PBEsol on r2SCAN+rVV10 geometries gives a free-standing (-111) film of 6 cation layers cut from monoclinic (P21/c) HfO2 (bare, doped with 1 Zr for Hf per 44 Å² cell, dopants in the second cation layer) (remark: not checked against measurements) a solution energy (taking up monoclinic ZrO2 and giving off monoclinic HfO2) of 0.000 eV per Zr and a doping-induced shift of the dopant-side vacuum level relative to the far-side vacuum level of -0.03 eV.